## LaCuS2 (space group P21/c), gap: HSE06, wavelength: 589, thickness: 500
r2SCAN results
calculated Kane parameter E_p for the transition across the lowest direct bandgap: 0.98 eV

## Sc2NiC2 (space group Cmcm)
r2SCAN results
magnetic moment: 0.00 μ_B/atom

## La2Pd2Cu15 (space group C2/m)
r2SCAN results
V/N: 14.5 Å^3/atom

## Eu2H3S3Cl (space group Pm)
r2SCAN results
site magnetic moment (max.): 6.85 μB
net magnetization: 0.86 T
energy of the lowest non-ferromagnetic order relative to the ferromagnetic state: 1 meV per magnetic atom